Mn9Zn9N17 (P3m1, #156) | DFT-r2SCAN | formation energy per atom -0.27 eV per atom
Ti18Ta2O41 (C2) | r²SCAN+U | first-step weight loss due to O2 release 0.9 %
Al2MnGe (P4/nmm, #129) | DFT-r2SCAN | bulk elastic modulus 75 GPa
YZrAl (I4/mmm) | a learned potential, on a structure that the potential relaxed and DFT didn't | mean atomic volume of the structure optimised with a machine-learned potential and not with DFT 24.44 Å3/atom | MLIP formation energy (MLIP-relaxed structure, no DFT relaxation) -0.311 eV per atom | energy relative to competing phases from a machine-learning potential, on a geometry optimized with the potential but not with DFT 57 meV atom⁻¹
(130)-oriented TaThN3 surface (Cmcm, #63) | DFT-r2SCAN | ionization energy 3.46 eV
Re3Mo3InTe6Se2 (R3, #146) | r²SCAN+rVV10 | formation energy per atom -0.31 eV per atom
HgCu2SiTe2Se2 (C2, #5) | r²SCAN+rVV10 | shear modulus 24 GPa | tensile modulus 64 GPa
TiNiPd2 (P4/mmm), neutral Ni vacancy | DFT-r2SCAN | ΔM_tot per vacancy 0.00 μB
Sb2TeSe2 (P21/c, #14) | r²SCAN+rVV10 | formation energy per atom -0.21 eV per atom
K2Se (Pnma), As on Se's site | the study of a defect (r²SCAN, along one configuration coordinate) | acceptor-related photoluminescence bandwidth (room temperature) 0.40 eV | Huang–Rhys parameter S of the defect center 33.4
Cr3Al7Te14 (P3, #143) | r²SCAN+rVV10 (remark: the magnetic order is undecided) | magnetization M 0.46 μ_B/atom
Co2Zr4N (Fd-3m, #227) | DFT-r2SCAN | shear modulus 80 GPa | tensile modulus 205 GPa
(001)-oriented Al4ZnNb10 surface (P2/m, #10) | DFT-r2SCAN | E_surf 2.18 J/m2
CoZn3 (Pm-3m), (211) surface | r²SCAN+rVV10 | WF 4.46 eV
In2AgTiZr4 (I4/mcm, #140) | DFT-r2SCAN | bulk elastic modulus 105 GPa
HfSc2O5 (P-1, #2) | DFT-r2SCAN (remark: without LO-TO splitting) | ω_max(Γ) 715 cm⁻¹
Ga4Al2O7 (Cmc21) | DFT-HSE06 | calculated direct gap Eg^dir 4.17 eV | calculated Eg (with SOC) 4.17 eV | volumetric mass density 4.06 g/cm3 | energy above the lowest-energy combination of other phases 33 meV atom⁻¹
In15Ba24SbP32 (P1, #1) | HSEsol | V/N 29.4 Å3/atom
(10-13)-oriented ReScC2 surface (P63/mmc, #194) | DFT-r2SCAN | E_surf 2.47 J/m2
(10-14)-oriented V3N2 surface (R-3c, #167) | DFT-r2SCAN | E_surf 2.53 J/m2
NbKO2 (P63/mmc, #194), face: (0 0 1) | r²SCAN+rVV10 | average surface energy γ_avg of the Wulff particle 1.06 J/m2 | fractional area of the dominant set of symmetry-equivalent faces on the Wulff polyhedron 50 % | flatness of the equilibrium crystal shape 1.72 | elongation of the Wulff shape 1 | sphericity Ψ of the equilibrium particle shape 0.85 | formation energy E_f of 5 nm NPs -2.277 eV per atom
Al2CTe (I-42d) | DFT-r2SCAN | bulk elastic modulus 96 GPa
Bi6O8Te (R-3, #148) | a fit to the RPA's screening (on r²SCAN's bands) | reciprocal screening length 1.18 Å⁻¹
Pd2GeIrTe2 (Pnma) | DFT-r2SCAN | volumetric mass density 10.26 g/cm3 | energy above the lowest-energy combination of other phases 122 meV atom⁻¹ | atomisation energy per atom 4.27 eV per atom | total DOS at the Fermi energy 0.54 per eV per atom